Computed values

compound & system & theory & remark & O 1s binding energy shift without final-state effects, relative to the O average in the defect-free film [eV] & O 1s binding energy shift in the initial-state approximation, relative to the same atom without the defect [eV] \\
\hline
amorphous form of InGaZnO4 & O atom (bonded to 2 In and 1 Ga; 3.91 Å from the defect) at interstitial H (charge -1; as H on metal; nearest metals In at 1.9 Å, In at 2.0 Å, Zn at 3.3 Å, Zn at 3.3 Å and Ga at 3.3 Å) & r²SCAN & not checked against measurements; a learned potential made the glass; usually not the lowest form at this charge; without the cell's charged background, about 0.2 eV higher per unit of positive charge; with the core hole its sign may differ & -0.62 & -0.04 \\